With DFT (r2SCAN), we obtain for Rh₂Ge₃ (112̄3) (space group R3̄c) (alternative termination) a surface formation energy of 1.05 J/m^2.

Calculations on In₂SnSe (001) (space group I4̄2d) with DFT (r2SCAN) yield a surface formation energy of 0.50 J/m^2.

With DFT (r2SCAN), we obtain for Y₆Ir₅ (001) (space group I4/mmm) a surface formation energy of 0.82 J/m^2.

Calculations on LiNbO3-type ZnSnO₃ (101̄7) with DFT (r2SCAN) yield a surface formation energy of 1.63 J/m^2.

With DFT (r2SCAN), we obtain for the (10-11) surface of SrAl2As2O7 (space group R-3) (remark: may be polar) a surface formation energy of 0.90 J/m^2.

Calculations on Ti₃NbIn₂C₂ (101̄0) (space group P3m1) with DFT (r2SCAN) yield a surface formation energy of 1.90 J/m^2.

Calculations on the (102) surface of BaZnPF (space group P4/nmm) with DFT (r2SCAN) yield a surface formation energy of 0.52 J/m^2.

With DFT (r2SCAN), we obtain for Ni₃Ir₂ (0001) (space group R3̄m) a surface formation energy of 2.10 J/m^2.

With DFT (r2SCAN), we obtain for Ti₆PdIn (210) (space group Pm3̄) a surface formation energy of 1.81 J/m^2.

With DFT (r2SCAN), we obtain for Zr₄Zn₂O (021) (space group Pbam) a surface formation energy of 1.03 J/m^2.

With DFT (r2SCAN), we obtain for Ti₁₀Al₃Sb₃ (100) (space group Fmm2) a surface formation energy of 1.79 J/m^2.

Calculations on Y₄ZnSe₃ (100) (space group I4/mmm) with DFT (r2SCAN) yield a surface formation energy of 0.69 J/m^2.

Calculations on the (100) surface of Y3ZnN (space group Pnma) with DFT (r2SCAN) yield a surface formation energy of 1.36 J/m^2.

With DFT (r2SCAN), we obtain for CaTi₂N₃ (001) (space group Immm) a surface formation energy of 1.50 J/m^2.

Calculations on Ba₂ScSbO₆ (311) (space group Fm3̄m) with DFT (r2SCAN) yield a surface formation energy of 1.40 J/m^2.

With r2SCAN+rVV10, we obtain for ordered CdSe₀.₇₅S₀.₂₅ (100) (space group Pmn2₁) a surface formation energy of 0.46 J/m^2.

With r2SCAN+rVV10, we obtain for C₄N₄S₃ (121̄) (space group P2₁/m) a surface formation energy of 0.17 J/m^2.

Calculations on Na₂LiP (101̄0) (space group P6₃/mmc) with r2SCAN+rVV10 yield a surface formation energy of 0.48 J/m^2.

Calculations on ZrVMo (121) (space group Imma) with DFT (r2SCAN) yield a surface formation energy of 2.39 J/m^2.

Calculations on Hf₂Co (312) (space group I4/mcm) with DFT (r2SCAN) yield a surface formation energy of 2.14 J/m^2.

Calculations on D03 TaW₃ (211) with DFT (r2SCAN) yield a surface formation energy of 3.67 J/m^2.

Calculations on Li₂Te (101̄0) (space group P6₃/mmc) with DFT (r2SCAN) (remark: perhaps lowered by a distortion) yield a surface formation energy of 0.18 J/m^2.

With r2SCAN+rVV10, we obtain for orthorhombic I (111) (space group Cmce) (remark: perhaps lowered by a distortion) a surface formation energy of 0.16 J/m^2.

With DFT (r2SCAN), we obtain for the (103) surface of LaPd2ZnAl (space group P4/nmm) a surface formation energy of 1.14 J/m^2.

Calculations on In₂Te₂S (141) (space group Imm2) with r2SCAN+rVV10 yield a surface formation energy of 0.47 J/m^2.

Calculations on Sr₂SF₂ (0001) (space group P3̄m1) with DFT (r2SCAN) yield a surface formation energy of 0.46 J/m^2.

With DFT (r2SCAN), we obtain for FeCoB (100) (space group Ima2) a surface formation energy of 2.91 J/m^2.

With DFT (r2SCAN), we obtain for GeMoO₄ (001) (space group C2/m) a surface formation energy of 0.90 J/m^2.

With DFT (r2SCAN), we obtain for MnAlB (001) (space group C2/m) a surface formation energy of 1.78 J/m^2.

Calculations on HfMnFe₄ (211) (space group F4̄3m) with DFT (r2SCAN) yield a surface formation energy of 2.40 J/m^2.

With DFT (r2SCAN), we obtain for MnCoB₃ (170) (space group Cmcm) a surface formation energy of 2.15 J/m^2.

With DFT (r2SCAN), we obtain for the (21-31) surface of Fe6Si2B (space group P-62m) a surface formation energy of 2.37 J/m^2.